Calculated properties

GGA-PBE run on AlInSb₂ (space group P4̄m2, No. 115) finished: density = 4.868 g/cm³, mean distance to the nearest neighbour = 2.744 Å, lattice constant a = 4.532 Å, lattice constant c = 6.400 Å, mean distance from the In site to its 4 nearest neighbours = 2.839 Å
GGA-PBEsol run on Nb₄Ta (space group Fmmm, No. 69) finished: density of states within about 0.2 eV of the Fermi level = 1.483 states/eV per atom
DFT-LDA run on AlIn₂AsSb₂ (space group F222, No. 22), -1.5% biaxial strain in the (001) plane finished: density of states within about 0.2 eV of the Fermi level = 0.397 states/eV per atom
GGA-PBE run on TiZr₄N₅ (space group C2/m, No. 12), +3% biaxial strain in the (001) plane, other dimensions held (remark: doubtful) finished: energy relative to the unstrained cell = 35.70 meV/atom
PET-OMat-S (machine-learned potential) run on Bi₂CoFeCa (space group I4̄m2, No. 119) (remark: without LO-TO splitting) finished: top optical phonon = 205 cm⁻¹
GGA-PBE run on SrSnO3 (space group Imma), -1.5% biaxial strain in the (001) plane finished: longest distance from Sn to its first shell of neighbours = 2.075 Å, strain normal to the (001) plane = 0.986 %
GGA-PBE run on VSnS3Se (space group P3m1) (remark: doubtful: it includes the strain energy of another functional's geometry) finished: energy of formation = -0.48 eV per atom
MACE-MPA-0 (machine-learned potential) run on Al₃NPAs (space group Cm, No. 8) finished: shear modulus (Hill average) = 36.29 GPa, Young's modulus (Hill average) = 96.50 GPa, Poisson's ratio (Hill average) = 0.330, Vickers hardness (empirical estimate) = 5.479 GPa, longitudinal speed of sound in a polycrystal = 6.688 km/s, transverse speed of sound in a polycrystal = 3.371 km/s